formula, space group, case, method, "nearest-neighbour Si–Al distance, charge state -1 [Å]", off-center displacement of Si (charge state -1) [Å]
Al8SbAs7, F-43m, "Si on As's site, an ordered alloy, on the 4b site with 4 Al neighbours at a mean 2.48 Å", DFT-HSE06, 2.42, 0.01